DFT results

GGA-PBEsol run on In2Ga3Al3As8 (P3m1, #156), -1.6% isotropic strain within the (10-10) plane finished: average volume per atom = 23.7 Å^3/atom
GGA-PBEsol run on MgCdHg2Se4 (P4mm), on the lattice of MgCdHg2S4 finished: calculated band-gap energy = 0.00 eV
DFT-LDA run on FePt5Zn4 (P4/mmm, #123) finished: magnetic moment = 0.33 μB/atom
DFT-LDA run on PdNiSn (P4/nmm) finished: average DOS within approximately ±0.2 eV of the Fermi level = 0.260 states/eV per atom
r²SCAN run on Sr2YScAg4Zn4 (C2/m, #12) finished: average DOS within approximately ±0.4 eV of the Fermi level = 0.712 states/eV per atom
GGA-PBEsol run on Pb3CdBi (P21/m, #11), keeping the In3CdBi lattice finished: mean nearest-neighbour (NN) spacing = 3.160 Å, mean distance between the lead site and the 12 closest atoms = 3.345 Å
GGA-PBEsol run on ordered BaIn0.5Al0.5 (R3m, #160) finished: average volume per atom = 42.6 Å^3/atom
AFQMC run on AsNO (I212121, #24) finished: E_coh = 3.775 eV per atom